Crystal & Symmetry & System & Method & Remark & Result \\
\hline
formation of [Cd(C$_{2}$O$_{4}$)$_{2}$(H$_{2}$O)$_{2}$]²⁻ from [Cd(C$_{2}$O$_{4}$)(H$_{2}$O)$_{4}$] and C$_{2}$O$_{4}$²⁻ with release of 2 H$_{2}$O in aqueous solution & - & ligand, in any protonation state: oxalate & ωB97M-V/SMD//B3LYP-D4 with no outer waters & this method missed its lab check; the method's mean absolute error on like measurements is 9.3 log units & log K for binding at 25 °C 9.4; Δ$_{r}$G⦵(25 °C) -53.9 kJ mol⁻¹ \\
neutral Si–O bond hydrolysis in Si(OH)F$_{2}$–OSiH$_{3}$ (SiO$_{2}$ cluster model) in water & - & 6 further explicit waters, in pure water, associative path & ωB97M-V/SMD//B3LYP-D4 & this method missed its lab check & electronic energy of the pre-reaction complex with respect to the separated reactants -41.8 kJ mol⁻¹; ΔE$_{elec}$ of TS1 (Si-O formation) vs. separated reactants -34.8 kJ mol⁻¹; ΔE$_{elec}$ of the first intermediate (adduct) vs. separated reactants -46.9 kJ mol⁻¹; electronic energy of TS2 (H transfer) relative to the separated reactants -39.0 kJ mol⁻¹; ΔE$_{elec}$ of INT2 (adduct) vs. separated reactants -48.9 kJ mol⁻¹; electronic energy of transition state 3, where the silicon–oxygen bond breaks and hydrogen is transferred, relative to infinitely separated reactants -24.2 kJ mol⁻¹ \\
lone Ni atom adsorbed on Co(0001) with both in-plane lattice constants expanded by 1.5% & - & - & transition-state theory on r²SCAN+rVV10 with RPBE's prefactor & not checked against measurements; only a scale, as the barrier is under 3 kT & jump rate per path along the easiest diffusion direction at 25 °C 3.3e+11 s⁻¹; jump rate per path along the easiest diffusion direction at 100 °C 5e+11 s⁻¹; jump rate per path along the easiest diffusion direction at 250 °C 8.1e+11 s⁻¹; jump rate per path along the easiest diffusion direction at 400 °C 1.1e+12 s⁻¹ \\
diamond cubic Si & - & Ga–Cr complex (Ga$_{Si}$–Cr$_{i}$), in its lowest form at each charge & HSE06 hybrid DFT & - & ε(+/0) − E$_{v}$ 0.27 eV; shift per unit pressure of the (+1/0) defect level measured from the valence band edge, E$_{T}$ − E$_{V}$ -1 meV/GPa; pressure coefficient of the (+1/0) transition level relative to the conduction band, as depth below the CBM -17 meV/GPa \\
HfO2 & Pca21 & Ta on Hf's site next to Y on Hf's site, charge -1, spin 1/2, about C1 symmetry, nucleus: Ta with 7 O at 1.95 to 2.29 Å, part of the defect and with the most spin & PBEsol on HSE06 geometries & transition-metal guests' couplings missed their lab check; much of the isotropic part may be the PAW potential's error; the PAW potential made test molecules' isotropic parts too large; the electron may be partly the host's own; the orbital term is left out, and may be large; the isotropic part lacks core polarization & ¹⁸¹Ta isotropic hyperfine constant a -274 MHz \\
bare Cu(111) slab & - & N atom (bonded to 2 C and Sn, and to Cu of the surface; one of 2 alike) of intact adsorbed Sn(NMe2)4, coverage 0.67 per nm² & PBEsol ΔSCF on r²SCAN+rVV10 geometries & not checked against measurements; partly dissociated, with a bond stretched by over 18%; at best metastable, as a reacted form is lower & Fermi-referenced nitrogen 1s binding energy plus the adsorbate-free surface's work function, minus the 1s binding energy of nitrogen bonded to 2 C and Sn in gaseous Sn(NMe2)4 -1.23 eV \\
dissociation of adsorbed CH$_{3}$CH$_{2}$I into adsorbed CH$_{3}$CHI and H on Cl-precovered Mo(110) (8.9 Cl atoms per nm²) & - & 1.12 nm² cell & r²SCAN+rVV10//rev-vdW-DF2 & not checked against measurements; the layer rearranges into a higher form than its reference, and a lower one may exist & reaction energy E$_{rxn}$, non-interacting separate adsorbates 1.28 eV \\
reaction Al(CH3)2Cl* → Al(CH3)2* + Cl* on Al-terminated γ-TiAl(110) precovered with 6.6 I per nm² & - & 1.37 nm² cell & harmonic transition-state theory on r²SCAN+rVV10//rev-vdW-DF2 & the same calculation in rev-vdW-DF2 missed its lab check on clean surfaces' barriers; the surface itself rearranges; the layer rearranges into a higher form than its reference, and a lower one may exist; may include a further rebuilding of the surface; any barrier to entering the layer is left out; the slab's lower magnetic state isn't used; may be too fast, as any rise to the separated fragments isn't counted & log10 of the probability of reaction per impinging gas molecule at 300 °C, provided the layer does not block it -5.1 \\
rock-salt PbS & - & substitutional Ba impurity at the Pb site (BaPb) & HSE06 hybrid DFT & this method missed its lab check & sole stable charge state 0.00 e \\
Ni growth on Ni(111) by thermal ALD with alternating pulses of Ni(acac)2 and N$_{2}$H$_{4}$ & - & doses: 10 Pa for 2 s then 100 Pa for 10 s, with 5 s purges, acac: acetylacetonate & a mean-field microkinetic model on r²SCAN+rVV10//rev-vdW-DF2 (worse than guessing on published processes) & this model missed its lab check; the model has no sink for the precursor's carbon, so any that stays limits growth; saturation is unsure, as dense layers rebuild the surface; self-limited growth & net Ni gain per ALD cycle at a substrate temperature of 300 °C 1.6 atoms/nm²; net Ni gain per ALD cycle at a substrate temperature of 400 °C 1.7 atoms/nm² \\
bare tetragonal SrTiO3(001), TiO2-ended & - & ordered monolayer of the sulfonic acid C12H26O3S (R-SO3H → RSO3* + H*, R = dodecyl, H* on a surface anion), 4.95 molecules per nm², 3 per cell & rev-vdW-DF2 & this kind of calculation missed its lab check; such tilts were far too large & average angle between the molecular tails and the surface normal 31 ° \\
short-circuited IrAl(001)/wz-Ga$_{0.67}$Sc$_{0.33}$N(0001)/IrAl(001) heterostructure with each electrode terminated by its Al plane & - & 8 cation planes thick, ordered alloy with zigzag chains of the rarer cation, CsCl-type IrAl strained to fit the film, abrupt single-domain model & r²SCAN+rVV10 & not checked against measurements & polarisation perpendicular to the film for its central atomic structure at E = 0, relative to the h-BN-like layered phase 120.3 μC/cm2; D (mid-film) 124.2 μC/cm2; out-of-plane strain ε$_{zz}$ in the middle of the film (vs. bulk at the same in-plane lattice constants) 0.4 %; mean out-of-plane polar cation–anion displacement δ$_{z}$ in the bulk crystal 0.58 Å \\
gaseous Mo(EtCp)2 & - & name: bis(ethylcyclopentadienyl)molybdenum & binary-encounter-Bethe (BEB) theory on G0W0 levels//ωB97X-D3(BJ) & not checked against measurements & maximum total electron ionization cross section σ$_{max}$ 44.4 Å²; electron energy at the ionization cross section maximum 68 eV \\
rutile O$_{2}$Ti & - & substitutional Ru impurity at the Ti site (RuTi), charge +3, spin 1/2, about Cs symmetry, nucleus: Ti with 6 O at 1.88 to 2.14 Å, 3.68 Å from the atom with the most spin, mean of 4 alike & HSE06 hybrid DFT & hardly checked against measurements for such a metal & smallest-magnitude principal value of the ⁴⁷Ti hyperfine tensor -1.52 MHz; intermediate-magnitude principal value of the ⁴⁷Ti hyperfine tensor -1.56 MHz; principal titanium-47 hyperfine parameter of greatest magnitude -2.37 MHz; core-polarization contribution to the ⁴⁷Ti isotropic hyperfine coupling 0.07 MHz \\
dimerized Si$_{0.5}$Ge$_{0.5}$(100) (2×1) with one Cl adsorbed on every dimer atom & - & recoil ejection of GeCl from the surface, kick 50° from the outward normal at a random open azimuth to the group GeCl as a whole, which has 2 Ge-Ge and 1 Ge-Si bonds to the surface and whose Ge lies 2.05 Å below the highest atom, 1.22 nm² cell at 0 K, one trajectory after a recoil of 8.153 eV & r²SCAN molecular dynamics & - & normal kinetic energy of GeCl at 22.01 fs 2.75 eV; normal kinetic energy of GeCl at 48.74 fs 1.56 eV; normal kinetic energy of GeCl at 77.84 fs 1.30 eV; normal kinetic energy of GeCl at 111.41 fs 1.23 eV; normal kinetic energy of GeCl at 149.15 fs 1.16 eV; normal kinetic energy of GeCl at 180.83 fs 1.17 eV \\
non-crystalline In-Ga oxide of metal composition In:Ga = 1:5 & - & In atom (bonded to 6 O; 3.59 Å from the defect) at an O vacancy (charge +2; the missing O was bonded to 3 Ga; nearest metals Ga at 1.9 Å, Ga at 2.2 Å, Ga at 2.8 Å, Ga at 3.0 Å and Ga at 3.3 Å) & LAK on r²SCAN geometries & such values missed their lab check, which had only other elements; a learned potential made the glass; includes a lasting rearrangement of the glass & indium-115 quadrupolar coupling C_Q -222 MHz \\
MoP & P-6m2 & Cr dissolved, rich limits set by the pure elements or spontaneous vacancies, ignoring other compounds & PBEsol on r²SCAN geometries & not checked against measurements & activation energy for interstitial diffusion at equilibrium under Mo-rich conditions, referenced to the most stable site 5.32 eV; activation energy for interstitial diffusion at equilibrium under P-rich conditions, referenced to the most stable site 6.85 eV \\
aqueous-phase oxidation of SiH(SiH$_{3}$)F-SiH$_{3}$ (a model cluster for silicon) by HO$_{2}$⁻ at the Si-Si bond & - & 3 further explicit waters, etchant at 1 mol/L, multistep oxidation & ωB97M-V/SMD//B3LYP-D4 & this method missed its lab check; the change with temperature is unreliable; another of the molecules may react from a side branch more easily & ΔG‡ at 80 °C (maximum rise in G from the reactants or any prior minimum) 33.6 kJ mol⁻¹ \\
perovskite SrHfO3 with 4 Sn for Hf in 8 formula units & - & one quasi-random cell, stress-free, space group P-1, pseudocubic axes a ≤ b ≤ c, single domain at 0 K and fixed strain & DFT-LDA & not checked against measurements & large-signal ε$_{r}$ (E ∥ a, ±1 MV/cm) 21.1; field-induced polarization along a at 1 MV/cm 1.78 μC/cm2; energy storage density at 1 MV/cm along the a axis 0.89 J/cm³ \\
Ge at the [1-100](11-24) STGB in hcp Ru (tilt axis [1-100], boundary plane (11-24)) & - & one solute atom per 0.65 nm² & r2SCAN meta-GGA & not checked against measurements; the host has moments that may be an artifact & segregation energy to the free surface, referenced to a substitutional solute in bulk Ru, most favourable site on either fracture surface (negative favours segregation) -2.61 eV \\
cassiterite (O$_{2}$Sn) & - & substitutional Rh impurity at the Sn site (RhSn), charge +1, spin 1, about D2h symmetry, nucleus: Sn with 6 O at 2.05 to 2.10 Å, 3.2 Å from the atom with the most spin, mean of 2 alike & PBEsol on HSE06 geometries & the isotropic part lacks core polarization & a$_{iso}$(¹¹⁹Sn) 73.0 MHz; ¹¹⁹Sn dipolar hyperfine coupling T (A∥ = a$_{iso}$ + 2T) 0.78 MHz \\
amorphous In2O3 & - & O atom (bonded to 4 In at 2.12 to 2.17 Å), defect-free, quenched sample 6 & r2SCAN meta-GGA & such values missed their lab check; a learned potential made the glass; the sign means little, as η is near 1 & ¹⁷O NMR quadrupolar coupling parameter C_Q -1.74 MHz; EFG asymmetry parameter η 0.98 \\
non-crystalline Ga-Zn oxide of metal composition Ga:Zn = 2:1 & - & O atom (bonded to 2 Ga and 1 Zn; 3.95 Å from the defect) at interstitial H (charge -1; as a hydroxyl; nearest metals Zn at 2.3 Å, Ga at 2.4 Å, Zn at 2.9 Å, Ga at 2.9 Å and Ga at 3.1 Å) & r2SCAN meta-GGA & not checked against measurements; a learned potential made the glass; metals trap two of the electrons; includes a lasting rearrangement of the glass; without the cell's charged background, about 0.2 eV higher per unit of positive charge; with the core hole its sign may differ & initial-state O 1s core-level binding energy shift relative to the O average in the defect-free film 0.29 eV; initial-state O 1s core-level binding energy shift relative to the same atom in the defect-free structure 0.34 eV \\
HfO2/SiO2 on Si0.75Ge0.25(001) strained to Si & - & Si atom (bonded to 3 O at 1.59 to 1.90 Å and 1 Si at 2.35 Å; bonded to the added O; at the Si0.75Ge0.25/SiO2 interface at the channel's upper face) at a Si dangling bond (backed by one Ge, one O and one Si) with added O (charge +1; 0.2 Å into the Si0.75Ge0.25 from the Si0.75Ge0.25/SiO2 interface at the channel's upper face) in a stack & HSE06 hybrid DFT & one small model of the interface; the alloy is an ordered stand-in; the defect has rebonded away from its first site & ground-state intrinsic atomic orbital (IAO) charge on the silicon atom 1.36 e \\
(111)-oriented rock-salt MgO/ZnO superlattice & - & 2 and 2 cation planes in turn, stress-free, space group R-3m & r²SCAN+rVV10 & not checked against measurements & effective number of nearest neighbors around Zn 6; max. Zn displacement from ideal site 0.02 Å; max. O displacement from ideal site 0.05 Å \\
clean 4H-SiC(11-20) & - & etch step CF3I(g) → CF2 (near the surface, with no covalent bond to it) + F (on 1 Si) + I (on 1 C and 1 Si) (CF3I breaking its C-I bond), 1.07 nm² cell & transition-state theory on RPBE//r²SCAN+rVV10 & not checked against measurements & log10 of the reaction rate per free site (s⁻¹) from the gas at 1 Torr and 600 °C -0.7; log10 of the rate coefficient in s⁻¹ for crossing the activation barrier from the adsorbed state, 25 °C 3.4; log10 of the rate coefficient in s⁻¹ for crossing the activation barrier from the adsorbed state, 250 °C 7.2; log10 of the rate coefficient in s⁻¹ for crossing the activation barrier from the adsorbed state, 600 °C 9.2 \\
elementary step HCN* → CH* + N* on the N-precovered (2.0 per nm²) Si-terminated NbSi$_{2}$(10-12) surface & - & 1.53 nm² cell & rev-vdW-DF2 & the surface itself rearranges; the search may have missed a lower arrangement of the layer & transition-state C–N bond length for the bond being broken 1.97 Å; magnitude of the imaginary vibrational wavenumber at the saddle point, slab kept rigid 460 cm-1; Bader charge on the adsorbate in the transition state (net) -2.82 e; ΔZPE‡ (forward) -0.06 eV \\
zinc-blende GaAs & F-43m & Te on As's site next to a vacancy of Ga, charge -1, spin 1/2, about Cs symmetry, nucleus: Te with 3 Ga at 2.63 to 2.65 Å, part of the defect, 3.71 Å from the atom with the most spin & PBEsol on HSE06 geometries & sensitive to the k-mesh; rough, as it's sensitive to the k-mesh; the isotropic part lacks core polarization; in a test radical the isotropic part was over 25% off the all-electron value & isotropic ¹²⁵Te hyperfine coupling a 11.8 MHz; anisotropic ¹²⁵Te hyperfine constant b (A∥ = a + 2b) -10.7 MHz \\
TiN(111) with a complete O monolayer at the would-be N positions and 1/3 ML of H bound to O & - & C atom (in C8H27HfN4; bonded to 3 H and N; one of 8 alike) of reacted Hf(NMe2)4 (turned into C8H27HfN4 (with H3 from the slab, on O)), coverage 0.62 per nm² & r²SCAN+rVV10 & an idealized termination; other products may be lower & carbon–hydrogen bond length 1.09 Å; carbon–nitrogen bond length 1.48 Å; Δz above the uppermost heavy atom of the adsorbate-free surface 2.6 Å \\
alpha-Al2O3 & R-3c & Ag on Al's site, net spin 1 μB at charge -1 and 0 μB at charge -2 & r2SCAN meta-GGA & such values missed their lab check & luminescence band width at 0 K for capture of an electron by the defect with charge -1 0.61 eV; FWHM at 0 K of the luminescence from hole capture by a centre of charge -2 0.57 eV \\
regular Si-Si bond with added H and F near the interface of SiO2 on Si0.75Ge0.25(001) strained to Si & - & 1.6 Å into the Si0.75Ge0.25 from interface 1 & HSE06 hybrid DFT & one site in one model; its depth differs with its charge; not checked against measurements & H + F binding energy vs. free atoms, positive when bound, at fixed charge state 0 6.72 eV; binding energy (positive if bound) relative to a free H atom and a free F atom (Fermi level at the VBM of Si0.75Ge0.25) 6.72 eV; binding energy (positive if bound) relative to a free H atom and a free F atom (Fermi level at mid-gap of Si0.75Ge0.25) 6.72 eV; binding energy (positive if bound) relative to a free H atom and a free F atom (Fermi level at the CBM of Si0.75Ge0.25) 6.72 eV \\
an O vacancy near the interface of Al2O3 on GaN(0001) & - & 2.7 Å into the amorphous Al2O3 from interface 1, the Ga face, (0001), of GaN against Al2O3, total charge +2, reaction: H in the O vacancy + H on a nearby anion → the vacancy + H2 & HSE06 hybrid DFT & one path at one site in one model; not checked against measurements & energy barrier from the initial state to the transition state 0.26 eV; E$_{TS}$ − E$_{FS}$ 0.67 eV; reaction energy -0.41 eV \\